Calculated properties

| crystal | symmetry | theory | remark | result |
|---|---|---|---|---|
| V2SiO7 | P6_3/m | DFT (r2SCAN) | - | energy above hull 52 meV/atom; cohesive energy 5.98 eV/atom; density 2.74 g/cm³ |
| BaMgIr intermetallic | P4/nmm | DFT (r2SCAN) | - | formation energy -0.25 eV/atom |
| manganese vanadium chloride (MnVCl4) | Imma | hybrid DFT (HSE06) | - | theoretical band gap 3.88 eV |
| Sc2GeAt2 | R-3m | r2SCAN+rVV10 shifted to the HSE06 gap | - | refractive index at 589 nm (across c) 1.85; refractive index at 589 nm (along c) 3.55 |
| magnesium nickel vanadium oxide (Mg30NiVO32) | P4/mmm | r2SCAN+U | - | magnetisation 0.098 T |
| AgHfGe2O7 | C2 | DFT (r2SCAN) | - | Neel temperature 15 K; mean field temperature 23 K; Curie Weiss temperature -27 K; magnon bandwidth 13 meV; fastest magnon speed 8.7 km/s; slowest magnon speed 0.48 km/s |
| Tl2ZrBr5F | I4mm | r2SCAN+rVV10 shifted to the HSE06 gap | - | refractive index at long wavelengths 2.08; electronic permittivity 4.31; refractive index at 589 nm 2.16; birefringence at long wavelengths 0.028; birefringence at 589 nm 0.033; Abbe number 17 |
| rubidium cadmium bromide (Rb4Cd3Br10) | I4/mmm | hybrid DFT (HSE06) | - | theoretical least direct gap 2.94 eV; theoretical band gap with spin-orbit coupling 2.30 eV; theoretical least direct gap with spin-orbit coupling 2.76 eV |
| PuAuBi2 | P4/nmm | r2SCAN+rVV10 | - | interband ε2 (3 eV) 15; interband ε2 (5 eV) 8.5 |
| cesium potassium rhenium oxide (Cs4KReO6) | C2/m | hybrid DFT (HSE06) | - | theoretical least direct gap 3.63 eV; theoretical band gap with spin-orbit coupling 3.51 eV; theoretical least direct gap with spin-orbit coupling 3.59 eV |
| KAg2Br3 | Pmmn | hybrid DFT (HSE06) | - | theoretical least direct gap 3.39 eV; theoretical band gap with spin-orbit coupling 2.89 eV |
| calcium copper silicide (Ca3Cu2Si3) | Cmcm | DFT (r2SCAN) | metallic, and in good metals electrons carry most of the heat | bulk over shear modulus 1.67; longitudinal sound speed 5.72 km/s; transverse sound speed 3.30 km/s; mean sound speed 3.67 km/s; Debye temperature 396 K; minimum lattice thermal conductivity 0.90 W/(m K) |